HSE06 + transition-state theory with a kT/h prefactor gives a Si dangling bond (backed by two O and one Si) near the interface of SiO2 on Si(001) (model 2) (0.9 Å into the amorphous SiO2 from interface 1, total charge 0, reaction: Si-F + H2O → Si-OH + HF) (remark: one path at one site in one model; the products have a lower arrangement; not checked against measurements) a log10(k_reverse [s⁻¹]) at 125 °C, incl. ZPE of 0.2 and a log10(k_reverse [s⁻¹]) at 400 °C, incl. ZPE of 5.6.
r2SCAN+rVV10 + transition-state theory with a kT/h prefactor gives a threefold-coordinated Si atom bonded to two O and one Si near the interface of SiO2 on Si0.75Ge0.25(110) strained to the in-plane lattice constant of Si (1.4 Å into the amorphous SiO2 from interface 1, total charge 0, reaction: Si-H + HCl → Si-Cl + H2) (remark: one path at one site in one model; the products have a lower arrangement; not checked against measurements) a log10(k_reverse [s⁻¹]) at 125 °C, incl. ZPE of -7.6 and a log10(k_reverse [s⁻¹]) at 400 °C, incl. ZPE of 1.0.
HISS + transition-state theory with a kT/h prefactor gives a near-interfacial In DB backed by one O and two P in the Al2O3/InP(001) heterostructure (In-terminated substrate) (0.4 Å into the InP from interface 2, the lower cation-terminated (001) face of InP against Al2O3, total charge 0, reaction: In-H + H′2 → In-H′ + HH′) (remark: one path at one site in one model; the products have a lower arrangement; not checked against measurements) a log10(k_reverse [s⁻¹]) at 125 °C, incl. ZPE of 6.2 and a log10(k_reverse [s⁻¹]) at 400 °C, incl. ZPE of 9.2.
HSE06 + transition-state theory with a kT/h prefactor predicts that an O vacancy near the interface of SiO2 on polar GaN surfaces (3.0 Å into the amorphous SiO2 from interface 1, the Ga face, (0001), of GaN against SiO2, total charge +1, reaction: Si-H-Si → Si-Si + H on a nearby anion) (remark: one path at one site in one model; the products have a lower arrangement; not checked against measurements) has a log10(k_reverse [s⁻¹]) at 125 °C, incl. ZPE of -6.4 and a log10(k_reverse [s⁻¹]) at 400 °C, incl. ZPE of 1.7.
RPBE + transition-state theory with a kT/h prefactor predicts that a Ge dangling bond backed by two Ge atoms and one Si atom near the interface of SiO2 on Si0.25Ge0.75(001) at its own lattice constant (0.5 Å into the Si0.25Ge0.75 from interface 2, total charge 0, reaction: Ge• + HCl → Ge-Cl + H) (remark: one path at one site in one model; the released atom ends up bonded, not free; more than one step, with one saddle converged; not checked against measurements) has a log10(k_reverse [s⁻¹]) at 125 °C, incl. ZPE of 1.7 and a log10(k_reverse [s⁻¹]) at 400 °C, incl. ZPE of 6.5.
r2SCAN+rVV10 + transition-state theory with a kT/h prefactor predicts that a Si dangling bond (backed by two Si and one Ge, a centre of the Pb family) near the interface of SiO2 on Si0.5Ge0.5(001) with the in-plane lattice parameter of the Si0.5Ge0.5 fixed to that of Si (0.9 Å into the Si0.5Ge0.5 from interface 1, total charge 0, reaction: Si• + NH3 → Si-NH2 + H) (remark: one path at one site in one model; the bonds that change differ from those named; the released atom ends up bonded, not free; may include a change elsewhere in the stack; the products have a lower arrangement; not checked against measurements) has a log10(k_reverse [s⁻¹]) at 125 °C, incl. ZPE of 7.0 and a log10(k_reverse [s⁻¹]) at 400 °C, incl. ZPE of 9.6.
HISS + transition-state theory with a kT/h prefactor gives a regular Si-O bond near the interface of HfO2/nitrided SiO2 on Si(001) (1.4 Å into the amorphous SiO2 from interface 2, the first interface of SiO2 with HfO2, total charge 0, reaction: Si-O + H2O → Si-OH + H-O) (remark: one path at one site in one model; not checked against measurements) a log10(k_reverse [s⁻¹]) at 125 °C, incl. ZPE of 7.7 and a log10(k_reverse [s⁻¹]) at 400 °C, incl. ZPE of 10.1.